Compound & System & Method & O-Zr bond length (min) [angstrom] & Maximum O–Zr bond length [angstrom] \\
\hline
hydroxylated monoclinic ZrO2(001), with 7.5 bridging OH per nm² & surface O atom (bonded to 4 Zr; 2.6 Å below the surface's top heavy atom; one of 8 alike) & r2SCAN+rVV10 & 2.09 & 2.27 \\